Calculated properties

K₂O₁₁Rb₂V₄ in C2 / r2SCAN+U (remark: the magnetic order is undecided) / site magnetic moment (max.) 0.71 μB / saturation magnetization 0.07 T / energy advantage of parallel spin alignment over the best alternative arrangement 0.0 meV per magnetic atom
As₂F₇La₃Mn₂ in Amm2 / r2SCAN+U / formation energy from the elements -3.15 eV atom⁻¹
CaPt6B3 in P-6m2 / r2SCAN meta-GGA / density 13.24 g cm⁻³ / E_coh per atom 6.02 eV atom⁻¹ / electronic density of states at the Fermi level N(EF) 0.29 per eV per atom
La₂MnMoO₆ in P2₁/c / r2SCAN+U / V/N 13.3 A^3/atom
AsIrS in Pca2₁ / r2SCAN+rVV10 / formation energy from the elements -0.72 eV atom⁻¹
AsMnNb in P6̄2m / r2SCAN meta-GGA / V/N 15.2 A^3/atom
Ba3Hf2O7 in Cmmm / HSE06+D3 / formation energy from the elements -3.36 eV atom⁻¹
zinc tetracyanoplatinate in P4₂/mcm / r2SCAN meta-GGA / density 3.14 g cm⁻³ / energy relative to competing phases 225 meV/atom / E_coh per atom 5.58 eV atom⁻¹
TiSI in Pmmn, double counting: following, kelvin: 600 / PBEsol+DMFT at 600 K, paramagnetic / computed paramagnetic-phase band gap from dynamical mean-field theory 0.0 eV / m*/m_DFT from DMFT 1.3 / DMFT Sommerfeld coefficient Cel/T per formula unit 5.5 mJ/(mol K²) / largest PM-state long-lived site magnetic moment along one axis calculated with DMFT 0.2 μB / largest unscreened (instantaneous) local moment along one axis within DMFT 1.53 μB
InRhY in Pnma / DFT (PBE) / formation energy from the elements -0.75 eV atom⁻¹
Mg₂O₆TeTi in P3̄ / r2SCAN+rVV10 / formation energy from the elements -2.61 eV atom⁻¹
CrIMnTe₂ in Pnma, transition: Curie / r2SCAN fit to orders, mean field / mean-field estimate of the Curie point from Jij fitted to spin-configuration energies 496 K
AgC₂KO₅ in P1̄ / r2SCANh / computed band-gap energy 3.84 eV
CoCs₃FeO₅ in Pc / r2SCAN+rVV10 / V/N 19.7 A^3/atom
PdTe2 in P-3m1 / r2SCAN+rVV10 / computed minimum vertical gap of the isolated monolayer minus its band gap 0.57 eV / monolayer ionization potential 4.73 eV / vacuum level difference across the freestanding monolayer 0.00 eV / computed bandgap difference ΔEg (isolated layer minus bulk crystal) 0.24 eV / areal magnetization of an isolated monolayer 0 μB per nm²
potassium ferrite in P3₁21 / HSE06 hybrid DFT / net spin moment 0.00 Bohr magnetons per atom